PdRh$_{2}$ [Immm, No. 71] | MACE-MPA-0 (machine-learned potential) | lowest zone-centre optic mode frequency (negative when imaginary): 124.0 1/cm
K2CoF2Br2 [C2/m], +2% biaxial strain in the (001) plane | HSE | volume: 23.8 Å3/atom